Simulation summary

RPBE on r²SCAN geometries predicts that interstitial Pd in amorphous Ti₃₇Al₂₇C₃₆ (relaxation started from the biggest holes in the network, averaged over sites) (remark: the same calculation in r2SCAN missed its lab check; a learned potential made the glass; single hops understate the barrier to diffusion) has a lowest hopping barrier (single jump) of 0.65 eV and a transition-state solution energy for the easiest hop, relative to bulk palladium of -0.24 eV.
RPBE on r²SCAN geometries gives interstitial Cu in amorphous WN (relaxation started from the biggest holes in the network, averaged over sites) (remark: the same calculation in r2SCAN missed its lab check; a learned potential made the glass; other atoms move most in some hops; single hops understate the barrier to diffusion) a lowest hopping barrier (single jump) of 0.88 eV and a transition-state solution energy for the easiest hop, relative to bulk copper of 1.97 eV.
PBEsol on r²SCAN geometries predicts that an extra Rh atom in amorphous Ta75Si25 (relaxed from the largest voids, mean over sites) (remark: the same calculation in r2SCAN missed its lab check; a learned potential made the glass; single hops understate the barrier to diffusion) has a lowest hopping barrier (single jump) of 1.08 eV and a transition-state solution energy for the easiest hop, relative to bulk rhodium of 0.95 eV.
RPBE on r²SCAN geometries gives interstitial Cu in amorphous W₂C (relaxation started from the biggest holes in the network, averaged over sites) (remark: the same calculation in r2SCAN missed its lab check; a learned potential made the glass; other atoms move most in some hops; the glass settled further at some sites; single hops understate the barrier to diffusion) a lowest hopping barrier (single jump) of 2.05 eV and a transition-state solution energy for the easiest hop, relative to bulk copper of 2.95 eV.
PBEsol on r²SCAN geometries predicts that interstitial Ir in amorphous Pd₈₀Si₂₀ (relaxation started from the biggest holes in the network, averaged over sites) (remark: the same calculation in r2SCAN missed its lab check; a learned potential made the glass; some hops end in hardly any well; single hops understate the barrier to diffusion) has a lowest hopping barrier (single jump) of 1.17 eV.
DFT (r2SCAN) predicts that interstitial Ge in amorphous Ta₄N₅ (relaxation started from the biggest holes in the network, averaged over sites) (remark: this method missed its lab check; a learned potential made the glass; other atoms move most in some hops; the glass settled further at some sites; some hops end in hardly any well; single hops understate the barrier to diffusion) has a lowest hopping barrier (single jump) of 2.27 eV and a transition-state solution energy for the easiest hop, relative to bulk germanium of 3.38 eV.
PBEsol on r²SCAN geometries gives interstitial Al in amorphous TiN (relaxation started from the biggest holes in the network, averaged over sites) (remark: the same calculation in r2SCAN missed its lab check; a learned potential made the glass; the glass settled further at some sites; other atoms move most in some hops; some hops don't start from their lowest state; single hops understate the barrier to diffusion) a lowest hopping barrier (single jump) of 1.54 eV and a transition-state solution energy for the easiest hop, relative to bulk aluminum of 1.80 eV.
PBEsol on r²SCAN geometries predicts that interstitial Ti in amorphous Ti₄₂Si₈N₅₀ (relaxation started from the biggest holes in the network, averaged over sites) (remark: the same calculation in r2SCAN missed its lab check; a learned potential made the glass; single hops understate the barrier to diffusion) has a lowest hopping barrier (single jump) of 1.52 eV and a transition-state solution energy for the easiest hop, relative to bulk titanium of -0.53 eV.
RPBE on r²SCAN geometries gives interstitial Pb in amorphous Pd₇₈Cu₆Si₁₆ (relaxation started from the biggest holes in the network, averaged over sites) (remark: the same calculation in r2SCAN missed its lab check; a learned potential made the glass; single hops understate the barrier to diffusion) a lowest hopping barrier (single jump) of 1.10 eV.
RPBE on r²SCAN geometries predicts that interstitial W in amorphous TaB₂ (relaxation started from the biggest holes in the network, averaged over sites) (remark: the same calculation in r2SCAN missed its lab check; a learned potential made the glass; the glass settled further at some sites; other atoms move most in some hops; single hops understate the barrier to diffusion) has a lowest hopping barrier (single jump) of 2.79 eV and a transition-state solution energy for the easiest hop, relative to bulk tungsten of 3.30 eV.
PBEsol on r²SCAN geometries predicts that interstitial W in amorphous Ir₄₅Ta₅₅ (relaxation started from the biggest holes in the network, averaged over sites) (remark: the same calculation in r2SCAN missed its lab check; a learned potential made the glass; single hops understate the barrier to diffusion) has a lowest hopping barrier (single jump) of 1.67 eV.
RPBE on r²SCAN geometries predicts that interstitial Mo in amorphous W₂C (relaxation started from the biggest holes in the network, averaged over sites) (remark: the same calculation in r2SCAN missed its lab check; a learned potential made the glass; single hops understate the barrier to diffusion) has a lowest hopping barrier (single jump) of 2.44 eV and a transition-state solution energy for the easiest hop, relative to bulk molybdenum of 3.22 eV.